Simulation summary

NiLaSi (I4<sub>1</sub>md, tetragonal)
functional: Meep, on r2SCAN
wire-grid PER at 248 nm: 27.5 dB
wire-grid transmittance T at λ = 248 nm: 44 %

Ti<sub>5</sub>In<sub>2</sub>O<sub>12</sub> (C2/m, monoclinic), gap: HSE06, wavelength: 248, period: 100, width: 30, height: 150
functional: Meep, on r2SCAN with the gap of HSE06
wire-grid PER at 248 nm: 34.6 dB
wire-grid transmittance T at λ = 248 nm: 42 %

AlInAg<sub>2</sub>Te<sub>4</sub> (I-4, tetragonal), gap: HSE06, wavelength: 248, period: 100, width: 30, height: 150
functional: Meep, on r2SCAN with the gap of HSE06
wire-grid PER at 248 nm: 40.6 dB
wire-grid transmittance T at λ = 248 nm: 41 %

LaNiP (P63/mmc)
functional: Meep, on r2SCAN
wire-grid PER at 248 nm: 30.7 dB
wire-grid transmittance T at λ = 248 nm: 45 %

Ag2BeSiSe4 (I-42m), gap: HSE06, wavelength: 248, period: 100, width: 30, height: 150
functional: Meep, on r2SCAN with the gap of HSE06
wire-grid PER at 248 nm: 32.9 dB
wire-grid transmittance T at λ = 248 nm: 37 %

La5Zn2O2 (Ima2)
functional: Meep, on r2SCAN+rVV10
wire-grid PER at 248 nm: 14.1 dB
wire-grid transmittance T at λ = 248 nm: 40 %

Ag4Cd4Ga3AlTe6Se6 (P1)
functional: Meep, on r2SCAN with the gap of HSE06
remark: a lower bound
wire-grid PER at 248 nm: 66.1 dB

ordered In<sub>0.75</sub>Ga<sub>0.25</sub>Se (P3m1, trigonal)
functional: Meep, on r2SCAN with the gap of HSE06
wire-grid PER at 248 nm: 37.5 dB
wire-grid transmittance T at λ = 248 nm: 43 %

columbite-type V<sub>2</sub>ZnO<sub>6</sub>
functional: Meep, on r2SCAN+U with the gap of HSE06
wire-grid PER at 248 nm: 42.7 dB
wire-grid transmittance T at λ = 248 nm: 41 %

RuTi<sub>3</sub>O<sub>8</sub> (P2/m, monoclinic)
functional: Meep, on r2SCAN+U with the gap of HSE06
wire-grid PER at 248 nm: 29.8 dB
wire-grid transmittance T at λ = 248 nm: 44 %

PdCuO<sub>2</sub> (Pmmm, orthorhombic)
functional: Meep, on r2SCAN
wire-grid PER at 248 nm: 20.9 dB
wire-grid transmittance T at λ = 248 nm: 51 %

CuLiO<sub>2</sub> (P2<sub>1</sub>/c, monoclinic), gap: HSE06, wavelength: 248, period: 100, width: 30, height: 150
functional: Meep, on r2SCAN with the gap of HSE06
wire-grid PER at 248 nm: 23.0 dB
wire-grid transmittance T at λ = 248 nm: 47 %

Bi4GeSe7 (P-3m1)
functional: Meep, on r2SCAN with the gap of HSE06
wire-grid PER at 248 nm: 18.9 dB
wire-grid transmittance T at λ = 248 nm: 52 %

Ti3V2O11 (C2/c), gap: own, wavelength: 248, period: 100, width: 30, height: 150
functional: Meep, on r2SCAN+U
wire-grid PER at 248 nm: 28.6 dB
wire-grid transmittance T at λ = 248 nm: 44 %

Nb<sub>2</sub>Ti<sub>3</sub>FeO<sub>12</sub> (Pmna, orthorhombic), gap: HSE06, wavelength: 248, period: 100, width: 30, height: 150
functional: Meep, on r2SCAN+U with the gap of HSE06
wire-grid PER at 248 nm: 37.9 dB
wire-grid transmittance T at λ = 248 nm: 44 %

SrBi4Nb2O11Te (Pmc21)
functional: Meep, on r2SCAN with the gap of HSE06
wire-grid PER at 248 nm: 48.7 dB
wire-grid transmittance T at λ = 248 nm: 39 %

Bi<sub>3</sub>SbS<sub>6</sub> (R3, rhombohedral)
functional: Meep, on r2SCAN+rVV10 with the gap of HSE06
wire-grid PER at 248 nm: 29.9 dB
wire-grid transmittance T at λ = 248 nm: 48 %

Ba2BiAlTe3Se2 (Pnma), gap: own, wavelength: 248, period: 100, width: 30, height: 150
functional: Meep, on r2SCAN
wire-grid PER at 248 nm: 37.8 dB
wire-grid transmittance T at λ = 248 nm: 43 %

ordered Bi<sub>2</sub>Te<sub>1.5</sub>S<sub>1.5</sub> (R3m, rhombohedral)
functional: Meep, on r2SCAN+rVV10 with the gap of HSE06
wire-grid PER at 248 nm: 20.2 dB
wire-grid transmittance T at λ = 248 nm: 54 %

Sc6HfTa2C6N3 (P-31m)
functional: Meep, on r2SCAN
wire-grid PER at 248 nm: 54.3 dB
wire-grid transmittance T at λ = 248 nm: 41 %

ScHfIrPtSb2 (P3m1), gap: G0W0, wavelength: 248, period: 100, width: 30, height: 150
functional: Meep, on r2SCAN+rVV10 with the gap of G₀W₀@r2SCAN
wire-grid PER at 248 nm: 41.5 dB
wire-grid transmittance T at λ = 248 nm: 40 %

SnSr<sub>3</sub>Te<sub>4</sub> (Pm-3m, cubic)
functional: Meep, on r2SCAN+rVV10 with the gap of HSE06
wire-grid PER at 248 nm: 34.1 dB
wire-grid transmittance T at λ = 248 nm: 44 %

BiLaSr<sub>4</sub>Te<sub>4</sub> (I4/m, tetragonal)
functional: Meep, on r2SCAN with the gap of HSE06
wire-grid PER at 248 nm: 37.0 dB
wire-grid transmittance T at λ = 248 nm: 44 %

RhVO4 (I41md)
functional: Meep, on r2SCAN with the gap of HSE06
wire-grid PER at 248 nm: 39.2 dB
wire-grid transmittance T at λ = 248 nm: 43 %

MgTiN2 (R-3m)
functional: Meep, on r2SCAN with the gap of HSE06
wire-grid PER at 248 nm: 15.7 dB
wire-grid transmittance T at λ = 248 nm: 59 %

SnZnLi<sub>2</sub>Te<sub>4</sub> (I-4, tetragonal)
functional: Meep, on r2SCAN+rVV10 with the gap of HSE06
wire-grid PER at 248 nm: 44.3 dB
wire-grid transmittance T at λ = 248 nm: 41 %

beta-PbO (Pbcm, orthorhombic)
functional: Meep, on r2SCAN with the gap of HSE06
wire-grid PER at 248 nm: 52.8 dB
wire-grid transmittance T at λ = 248 nm: 41 %

V4O9 (C2/c)
functional: Meep, on r2SCAN+U with the gap of HSE06
wire-grid PER at 248 nm: 47.3 dB
wire-grid transmittance T at λ = 248 nm: 39 %

TiHfPbBaS<sub>6</sub> (P2<sub>1</sub>/m, monoclinic)
functional: Meep, on r2SCAN with the gap of HSE06
wire-grid PER at 248 nm: 48.8 dB
wire-grid transmittance T at λ = 248 nm: 40 %

BeZn<sub>5</sub>Cs<sub>4</sub>Te<sub>8</sub> (I222, orthorhombic)
functional: Meep, on r2SCAN with the gap of HSE06
wire-grid PER at 248 nm: 54.5 dB
wire-grid transmittance T at λ = 248 nm: 41 %

Au<sub>3</sub>AgSi<sub>4</sub>P<sub>4</sub> (P6<sub>3</sub>mc, hexagonal)
functional: Meep, on r2SCAN with the gap of HSE06
wire-grid PER at 248 nm: 38.6 dB
wire-grid transmittance T at λ = 248 nm: 44 %

Rh<sub>2</sub>Pb<sub>2</sub>O<sub>7</sub> (Fd-3m, cubic)
functional: Meep, on r2SCAN with the gap of HSE06
wire-grid PER at 248 nm: 19.5 dB
wire-grid transmittance T at λ = 248 nm: 47 %